formula; space group; system; method; remark; result
Al5P3As2; I-4m2; (110) biaxial strain, ε_∥ = -2.25%, ε_⊥ = 0; DFT (r2SCAN); -; "strain energy per atom 13.56 meV atom⁻¹; direction-averaged in-plane stress σ_ip (positive for tension) -4.712 GPa"
CaMg4Y; P-6m2; +1.6% biaxial strain in the (0001) plane, other dimensions held; DFT (r2SCAN); doubtful: it includes the strain energy of another functional's geometry; strain energy per atom -0.581 meV atom⁻¹
indium gallium aluminum phosphide InGaAlP3; P3m1; (10-10)-plane biaxial strain: +2%; GFN1-xTB (tight binding); -; "strain energy per atom 7.348 meV atom⁻¹; direction-averaged in-plane stress σ_ip (positive for tension) 2.508 GPa"
indium aluminum gallium oxide In2AlGaO6; R3; (0001)-plane biaxial strain: +2.4%; DFT-PBE; -; "strain energy per atom 14.27 meV atom⁻¹; direction-averaged in-plane stress σ_ip (positive for tension) 8.501 GPa"
Mg5ZnO6; P2/m; +0.75% shear strain between [001] and [100]; DFT-PBE; -; "strain energy per atom 0.160 meV atom⁻¹; shear stress 0.703 GPa"
tetragonal BaTiO3; -; (110)-plane biaxial strain: -0.8%; DFT (LDA); -; "strain energy per atom 1.583 meV atom⁻¹; direction-averaged in-plane stress σ_ip (positive for tension) -2.660 GPa"
Cr2IBr5; -; isolated sheet, biaxially strained in plane by +1%; PET-OMat-S (machine-learned potential); -; "strain energy per atom 1.079 meV atom⁻¹; mean normal membrane stress (tension positive) 0.366 N/m"
NiPS3; C2/m; +3% strain along [100], no Poisson relaxation; vdW-DF-cx; "not the ground state; doubtful"; "strain energy per atom 5.960 meV atom⁻¹; uniaxial normal stress (compression negative) 3.833 GPa"
ZrTi3Si2Ge2; Pm; -1% biaxial strain in the (001) plane; PET-OMat-S (machine-learned potential); -; "strain energy per atom 2.394 meV atom⁻¹; direction-averaged in-plane stress σ_ip (positive for tension) -2.349 GPa"
zirconium silver antimonide Zr5AgSb3; P6_3/mcm; +0.8% strain applied along the [11-20] axis; PET-OMat-S (machine-learned potential); -; "strain energy per atom 0.671 meV atom⁻¹; uniaxial normal stress (compression negative) 1.268 GPa"
BiSb3SeTe5; Cm; (100)-plane biaxial strain: -4.5%; PBE+D3(BJ); -; "strain energy per atom 29.87 meV atom⁻¹; direction-averaged in-plane stress σ_ip (positive for tension) -3.331 GPa"
Zr4Al3C6; P63/mmc; -3% uniaxial strain along [0001]; MACE-MPA-0 (machine-learned potential); -; "strain energy per atom 11.30 meV atom⁻¹; uniaxial normal stress (compression negative) -9.615 GPa"